Task: estimate the LAK on r2SCAN geometries result for GaP:Be (F-43m, [Be] = 1.5×10²¹ cm⁻³, 6.25% of the Ga sublattice) (periodic array of neutral dopants, at the undoped r2SCAN lattice, no spin-orbit coupling) (remark: not checked against measurements).
Answer: energy difference between the valence band edge and the Fermi level (E_v − E_F) 0.315 eV and depth of E_F below the CB edge 2.561 eV

Task: estimate the HSE06 on r2SCAN geometries result for Mg-doped Ge (Fd-3m, 3.12 at.% substitutional Mg, 1.4×10²¹ cm⁻³) (periodic array of neutral dopants, at the undoped r2SCAN lattice, no spin-orbit coupling, conduction band edge taken at L) (remark: not checked against measurements).
Answer: ε_v − ε_F for the undoped host with a jellium background at matched hole concentration 0.741 eV

Q: What does HSE06 on r2SCAN+rVV10 geometries give for P_Se-substituted γ-InSe (R3m) at an P fraction of 3.12% on the Se site, 5.3×10²⁰ cm⁻³ (bulk layered crystal, periodic array of neutral dopants, site beside 3 In (in its layer's lower half, along z), at the undoped r2SCAN+rVV10 lattice, site symmetry 3m, no spin-orbit coupling) (remark: not checked against measurements; another form is close in energy, and other methods may prefer it)?
A: The ε_v − ε_F for the undoped host with a jellium background at matched hole concentration is 0.333 eV.

Task: estimate the HSE06 on r2SCAN geometries result for ZnSe (F-43m) with Cu on 6.25% of the Zn sites (1.4×10²¹ cm⁻³) (periodic array of neutral dopants, at the undoped r2SCAN lattice, no spin-orbit coupling) (remark: not checked against measurements).
Answer: rigid-band Fermi energy measured downward from the valence band edge of the dopant-free host at matched hole density 0.231 eV and N(E_F) of the undoped host with rigid bands at the same hole concentration 9.2e+21 per eV per cm³

Task: estimate the LAK on r2SCAN geometries result for heavily doped GaSb (F-43m) with 3.12% substitution of Sb by Sn ([Sn] = 5.5×10²⁰ cm⁻³) (periodic array of neutral dopants, at the undoped r2SCAN+rVV10 lattice, no spin-orbit coupling) (remark: not checked against measurements).
Answer: rigid-band Fermi energy measured downward from the valence band edge of the dopant-free host at matched hole density 0.255 eV and N(E_F) of the undoped host with rigid bands at the same hole concentration 3.4e+21 per eV per cm³

Q: What does HSE06 on r2SCAN geometries give for P-4m2 GaAlAs₂ with 6.8×10²⁰ Si atoms/cm³ occupying 3.12% of the As positions (ordered alloy, periodic array of neutral dopants, at the undoped r2SCAN lattice, no spin-orbit coupling) (remark: not checked against measurements)?
A: The energy difference between the valence band edge and the Fermi level (E_v − E_F) is 0.186 eV and the depth of E_F below the CB edge is 1.917 eV.

Task: estimate the DFT-r2SCAN result for P-4m2 Si₃Ge with 1.9×10²⁰ Ga atoms/cm³ occupying 0.521% of the Si positions (ordered alloy, periodic array of neutral dopants, site beside 2 Si and 2 Ge, at the undoped r2SCAN lattice, site symmetry mm2, no spin-orbit coupling) (remark: not checked against measurements; another form is close in energy, and other methods may prefer it).
Answer: energy difference between the valence band edge and the Fermi level (E_v − E_F) 0.111 eV and depth of E_F below the CB edge 0.632 eV

Q: What does TASK on r2SCAN geometries give for P-4m2 GaAlAs₂ with 6.8×10²⁰ Be atoms/cm³ occupying 6.25% of the Al positions (ordered alloy, periodic array of neutral dopants, at the undoped r2SCAN lattice, no spin-orbit coupling) (remark: not checked against measurements)?
A: The rigid-band Fermi energy measured downward from the valence band edge of the dopant-free host at matched hole density is 0.192 eV and the N(E_F) of the undoped host with rigid bands at the same hole concentration is 5.7e+21 per eV per cm³.

Q: What does HSE06 on r2SCAN geometries give for AlAs:Ge (F-43m, [Ge] = 1.4×10²¹ cm⁻³, 6.25% of the As sublattice) (periodic array of neutral dopants, at the undoped r2SCAN lattice, no spin-orbit coupling) (remark: not checked against measurements)?
A: The rigid-band Fermi energy measured downward from the valence band edge of the dopant-free host at matched hole density is 0.238 eV and the N(E_F) of the undoped host with rigid bands at the same hole concentration is 8.6e+21 per eV per cm³.

Q: What does TASK on r2SCAN+rVV10 geometries give for MoSe₂ (2H polytype, P63/mmc) containing 3.2×10²⁰ P atoms per cm³ on 1% of its Se lattice sites (bulk layered crystal, periodic array of neutral dopants, at the undoped r2SCAN+rVV10 lattice, no spin-orbit coupling) (remark: not checked against measurements)?
A: The ε_v − ε_F for the undoped host with a jellium background at matched hole concentration is 0.190 eV.

Task: estimate the r2SCAN on r2SCAN+rVV10 geometries result for MoS₂ (2H polytype, P63/mmc) containing 5.8×10²⁰ N atoms per cm³ on 1.56% of its S lattice sites (bulk layered crystal, periodic array of neutral dopants, at the undoped r2SCAN+rVV10 lattice, no spin-orbit coupling) (remark: not checked against measurements).
Answer: energy difference between the valence band edge and the Fermi level (E_v − E_F) 0.231 eV and depth of E_F below the CB edge 1.174 eV

Q: What does TASK on r2SCAN geometries give for BAs:Si (F-43m, [Si] = 1.1×10²¹ cm⁻³, 3.12% of the As sublattice) (periodic array of neutral dopants, at the undoped r2SCAN lattice, no spin-orbit coupling) (remark: not checked against measurements)?
A: The ε_v − ε_F for the undoped host with a jellium background at matched hole concentration is 0.440 eV.